Simulation summary

CdZn2S2Se (space group I-4m2), -1% [100] uniaxial strain
functional: CHGNet 0.3.0 (machine-learned potential)
energy difference ΔE with respect to the unstrained lattice: 0.347 meV/atom
longitudinal stress in uniaxial tension (+) or compression (−): -0.450 GPa

ScGaN2 (space group P4/mmm), +0.8% [110] uniaxial strain
functional: PBE
energy difference ΔE with respect to the unstrained lattice: 0.546 meV/atom
longitudinal stress in uniaxial tension (+) or compression (−): 2.009 GPa

Ti5Ge3 (space group P6_3/mcm), -2% (11-20) biaxial strain
functional: PBEsol
energy difference ΔE with respect to the unstrained lattice: 12.57 meV/atom
mean in-plane stress (negative in compression): -5.922 GPa

FeMnPtNi (space group Pmmm), +1% biaxial strain in the (001) plane
functional: MACE-MPA-0 (machine-learned potential)
energy difference ΔE with respect to the unstrained lattice: 1.362 meV/atom
mean in-plane stress (negative in compression): 1.670 GPa

Sc2GaN3 (space group P-3m1), -2.25% (0001) biaxial strain
functional: vdW-DF-C09
energy difference ΔE with respect to the unstrained lattice: 17.74 meV/atom
mean in-plane stress (negative in compression): -12.35 GPa

HfZrTi2Si4 (space group Pm), [010] axis strained by +3%, remaining dimensions unchanged
functional: PBEsol
energy difference ΔE with respect to the unstrained lattice: 10.93 meV/atom
longitudinal stress in uniaxial tension (+) or compression (−): 7.384 GPa

In4Ga4S3Se5 (space group P3m1), shear strain of +4.5% between the [1-100] and [0001] directions
functional: PBE+D3(BJ)
energy difference ΔE with respect to the unstrained lattice: 1.280 meV/atom
shearing stress: 0.304 GPa

M'-YTaO4 (space group P2/c), -2.4% biaxial strain in the (001) plane
functional: PET-OMat-S (machine-learned potential)
energy difference ΔE with respect to the unstrained lattice: 11.03 meV/atom
mean in-plane stress (negative in compression): -6.172 GPa

ScInN2 (space group R-3m), (0001) in-plane biaxial strain of +3.6%, no out-of-plane cell relaxation
functional: PET-OMat-S (machine-learned potential)
energy difference ΔE with respect to the unstrained lattice: 41.73 meV/atom
mean in-plane stress (negative in compression): 13.89 GPa

Li2ScTaS4 (space group P2/m), -3% [010] uniaxial strain
functional: PET-MAD-S 1.6 (machine-learned potential)
energy difference ΔE with respect to the unstrained lattice: 6.949 meV/atom
longitudinal stress in uniaxial tension (+) or compression (−): -4.424 GPa

TiBiFe2O6 (space group R3), +1% (0001) biaxial strain
functional: CHGNet 0.3.0 (machine-learned potential)
energy difference ΔE with respect to the unstrained lattice: 1.512 meV/atom
mean in-plane stress (negative in compression): 2.006 GPa

Cd2Zn6S5Se3 (space group P3m1), +0.5% biaxial strain in the (11-20) plane
functional: MACE-MPA-0 (machine-learned potential)
energy difference ΔE with respect to the unstrained lattice: 0.368 meV/atom
mean in-plane stress (negative in compression): 0.515 GPa

TaGe2 (space group P6222), +1.5% uniaxial strain along [0001]
functional: PET-OMat-S (machine-learned potential)
energy difference ΔE with respect to the unstrained lattice: 2.692 meV/atom
longitudinal stress in uniaxial tension (+) or compression (−): 3.535 GPa

Hg5Se4Te (space group I-4m2), -2% [001] uniaxial strain
functional: Stillinger-Weber (force field)
energy difference ΔE with respect to the unstrained lattice: 1.266 meV/atom
longitudinal stress in uniaxial tension (+) or compression (−): -0.693 GPa

CuCr2S2Te2 (space group Cm), (100) in-plane biaxial strain of -2.25%, no out-of-plane cell relaxation
functional: MACE-MPA-0 (machine-learned potential)
energy difference ΔE with respect to the unstrained lattice: 10.04 meV/atom
mean in-plane stress (negative in compression): -3.554 GPa

Pd6GeSi2 (space group P-6), (0001) in-plane biaxial strain of +3%, no out-of-plane cell relaxation
functional: PBEsol
energy difference ΔE with respect to the unstrained lattice: 30.67 meV/atom
mean in-plane stress (negative in compression): 10.30 GPa